| Formula | Symmetry | Case | Functional | Remark | Formation energy [eV] |
|---|---|---|---|---|---|
| TiNbRu2 | P4/mmm | neutral Ru vacancy, 32-atom cell, from the pure elements | DFT-LDA | doubtful: it includes the strain energy of another functional's geometry | 1.58 |
| In4PSb3 | Pmm2, no. 25 | neutral vacant indium site (Va_In) (next to 1 P and 3 Sb), vs. pure elements, 32 atoms/cell | DFT (r2SCAN) | doubtful | 2.74 |
| Sr2CaF6 | P-3m1 | neutral Sr-on-Ca antisite, 36-atom cell, from the pure elements | DFT-LDA | - | 0.03 |
| Sn3SiO8 | Cmmm, no. 65 | neutral lithium at an interstitial site (Li_i), vs. pure elements, 24 atoms/cell | DFT (PBE) | doubtful: it includes the strain energy of another functional's geometry | -0.50 |
| Cs2RbAgF6 | Fm-3m, no. 225 | neutral vacant silver site (Va_Ag), vs. pure elements, 40 atoms/cell | DFT (r2SCAN) | doubtful: it includes the strain energy of another functional's geometry | 5.76 |
| InGaAl2O6 | R3, no. 146 | neutral vacant gallium site (Va_Ga), vs. pure elements, 40 atoms/cell | PW91 | doubtful: it includes the strain energy of another functional's geometry | 8.46 |
| laitakarite (Bi4Se3) | - | neutral vacant selenium site (Va_Se) (6-fold site), 28-atom supercell, Se-rich conditions | PBE+D3(BJ) | - | 2.21 |
| ZrTiSi4 | Amm2 | neutral Zr-on-Ti antisite, 30-atom cell, from the pure elements | DFT (PBEsol) | - | -0.09 |
| SnSi3Ge4 | P3m1, no. 156 | neutral silicon on the germanium site (Si_Ge) (site 5 of 8), vs. pure elements, 48 atoms/cell | PET-OMat-S (machine-learned potential) | - | 0.04 |
| Sn2S3Te | P3m1, no. 156 | neutral vacant sulfur site (Va_S) (site 2 of 3), vs. pure elements, 24 atoms/cell | rev-vdW-DF2 | doubtful: it includes the strain energy of another functional's geometry | 1.06 |
| BaAg2Se2 | I4/mmm, no. 139 | neutral silver self-interstitial (Ag_i), vs. pure elements, 25 atoms/cell | DFT (PBE) | - | 1.95 |
| FeCo2Si | Fm-3m | neutral Fe-on-Si antisite, 32-atom cell, from the pure elements | DFT (PBEsol) | - | 1.34 |
| Mg6Zn2BN | P4/mmm, no. 123 | neutral vacant zinc site (Va_Zn), vs. pure elements, 40 atoms/cell | r2SCAN+rVV10 | - | 0.21 |
| TaNb3P4 | P1 | neutral P interstitial, 24-atom cell, from the pure elements | MACE-MPA-0 (machine-learned potential) | - | 2.32 |
| CoNiAl2 | Pmma, no. 51 | neutral cobalt on the nickel site (Co_Ni), vs. pure elements, 32 atoms/cell | PET-OMat-S (machine-learned potential) | - | 0.14 |
| 4H-ZnS | P63mc, no. 186 | neutral vacant sulfur site (Va_S) (site 1 of 2), 32-atom supercell, Zn-rich conditions | DFT-LDA | doubtful: it includes the strain energy of another functional's geometry | 2.54 |
| LiAuCuIn | F-43m, no. 216 | neutral indium on the gold site (In_Au), vs. pure elements, 32 atoms/cell | DFT (PBEsol) | doubtful | 0.53 |
| C15 ZrZn2 | Fd-3m, no. 227 | neutral zinc on the zirconium site (Zn_Zr), 24-atom supercell, Zr-rich conditions | DFT (PBEsol) | - | 1.10 |
| Mo2VReS8 | Pmm2, no. 25 | neutral vacant molybdenum site (Va_Mo) (site 2 of 2), vs. pure elements, 24 atoms/cell | PET-OMat-S (machine-learned potential) | doubtful: it includes the strain energy of another functional's geometry | 5.69 |
| Zn2SSe | R3m, no. 160 | neutral vacant selenium site (Va_Se), vs. pure elements, 28 atoms/cell | PET-OMat-S (machine-learned potential) | - | 3.13 |
| Si2N2O | Cmc21 | neutral Si vacancy, 30-atom cell, from the pure elements | PBE+D3 | doubtful: it includes the strain energy of another functional's geometry | 12.65 |
| Li7Sn2 | Cmmm, no. 65 | neutral lithium on the tin site (Li_Sn) (next to 13 Li and 1 Sn), 36-atom supercell, Li-rich conditions | LAK | doubtful: it includes the strain energy of another functional's geometry | -0.05 |
| monoclinic InGaO3 | C2/m, no. 12 | neutral vacant oxygen site (Va_O) (site 1 of 3), vs. pure elements, 30 atoms/cell | DFT (r2SCAN) | - | 4.34 |
| CuAu-ordered Ga2AsSb | - | neutral gallium on the antimony site (Ga_Sb), biaxially strained by +2.4% in the (001) plane, supercell of 32 atoms, pure-element chemical potentials | DFT-LDA | doubtful: it includes the strain energy of another functional's geometry | 1.45 |